Calculated properties

When the V_O-V_Si complex in alpha-quartz silicon dioxide (in its lowest form at each charge) is calculated with HSE06 (remark: depends on the cell's size; the supercell may bias an open shell's anisotropy; a charge isn't stable at this strain; not checked against measurements), the ε(-1/-2) − E_VBM at -2% biaxial (001) strain is 3.635 eV.